Computed values

With r2SCAN+rVV10, we obtain for a (010) slab of ordered SnSe0.5S0.5 (space group Pmc21) a surface energy σ of 0.36 J m⁻². Calculations on a (0001) slab of Th2O2S (space group P-3m1) with r²SCAN yield a surface energy σ of 0.98 J m⁻². Calculations on a (01-12) slab of Al4RhF15 (space group R-3c) with r²SCAN yield a surface energy σ of 1.19 J m⁻². Calculations on a (201) slab of ordered In2Se2.5S0.5 (space group C2/m) with r²SCAN yield a surface energy σ of 0.15 J m⁻². With r²SCAN, we obtain for a (021) slab of TiMnSi2 (space group Pbam) a surface energy σ of 1.95 J m⁻². With r²SCAN, we obtain for a (10-13) slab of ScRhTe (space group P63mc) a surface energy σ of 0.99 J m⁻². Calculations on a (001) slab of PtCu2Be9 (space group P-4m2) with r²SCAN yield a surface energy σ of 2.39 J m⁻². Calculations on the (10-1) surface of MnGa15As15Se (space group Cm) with r²SCAN yield a surface energy σ of 0.67 J m⁻². With r²SCAN, we obtain for a (10-12) slab of YHf2N3 (space group P-3m1) a surface energy σ of 1.54 J m⁻². Calculations on a (10-11) slab of Lu2CuAl3 (space group R-3m) with r²SCAN yield a surface energy σ of 1.52 J m⁻². With r2SCAN+rVV10, we obtain for a (0001) slab of NdAl3C3 (space group R3m) (remark: may be polar) a surface energy σ of 1.77 J m⁻². With r²SCAN, we obtain for a (101) slab of La4Be2Al2O11 (space group C2) a surface energy σ of 1.30 J m⁻². With r²SCAN, we obtain for a (100) slab of BaNi2P4 (space group Fddd) (without spin polarization) a surface energy σ of 0.74 J m⁻². With r²SCAN, we obtain for the (041) surface of HfTa2N5 (space group Cmcm) a surface energy σ of 0.64 J m⁻². With r²SCAN, we obtain for a (2-1-11) slab of NaAg2Y3F12 (space group P3) a surface energy σ of 0.69 J m⁻². With GGA-PBEsol, we obtain for the (221) surface of B2 HfIr (space group Pm-3m) a surface energy σ of 1.83 J m⁻². With r2SCAN+rVV10, we obtain for the (111) surface of CaYGaSe4 (space group Pnma) a surface energy σ of 0.66 J m⁻². With r²SCAN, we obtain for a (120) slab of Lu2GeO5 (space group Pnnm) a surface energy σ of 1.11 J m⁻². With r²SCAN, we obtain for a (10-12) slab of Os3B4 (space group P63/mmc) a surface energy σ of 3.17 J m⁻². Calculations on a (111) slab of Sr2BiO4 (space group Pbam) with r2SCAN+rVV10 yield a surface energy σ of 0.82 J m⁻². Calculations on the (100) surface of ZrGe8Si3Se24 (space group P1) with r2SCAN+rVV10 yield a surface energy σ of 0.49 J m⁻². Calculations on a (411) slab of La4Pt6O19 (space group I23) with r²SCAN yield a surface energy σ of 1.60 J m⁻². Calculations on a (001) slab of KBaHfWO5N (space group Imm2) with r²SCAN yield a surface energy σ of 0.84 J m⁻². With GGA-PBEsol, we obtain for a (110) slab of AgMgIn2V3O12 (space group C2/c) a surface energy σ of 0.51 J m⁻².